First-principles data

With HSEsol, we obtain for a 2D sheet of HfSn4S9Se in Cm, #8 (2 layers) an electron effective mass of 0.76 m₀.